mercury zinc telluride (HgZnTe<sub>2</sub>) (R3m), +4.5% shear strain between [1-100] and [0001]
functional: DFT (PBEsol)
energy relative to the unstrained cell: 3.125 meV/atom
shear stress: 0.714 GPa